| compound | symmetry | functional | bulk modulus K [GPa] |
|---|---|---|---|
| AcLi<sub>3</sub>AsP | C2/m | r²SCAN | 53 |
| AgTlGeF6 | P312 | SevenNet-0 (machine-learned potential) | 21 |